With r2SCAN+rVV10, we obtain for SrH2Cl4 (space group Fdd2) a bulk modulus of 10 GPa.

Calculations on chalcopyrite cadmium tin diarsenide (space group I-42d) with r2SCAN meta-GGA yield a bulk modulus of 55 GPa.

With r2SCAN meta-GGA, we obtain for tetragonal ScNi2Si2 (space group I4/mmm) a bulk modulus of 155 GPa.

Calculations on tetragonal Cs3AgF6 (space group I4/mmm) with r2SCAN meta-GGA yield a bulk modulus of 29 GPa.

Calculations on monoclinic NiRh2Se4 (space group C2/m) with r2SCAN meta-GGA yield a bulk modulus of 78 GPa.

Calculations on triclinic Fe9Ti3O16 (space group P-1) with r2SCAN+U yield a bulk modulus of 168 GPa.

Calculations on CaBeSbH (space group P3m1) with r2SCAN meta-GGA yield a bulk modulus of 56 GPa.

With r2SCAN+U, we obtain for CoTi2O5 (space group Cmcm) a bulk modulus of 188 GPa.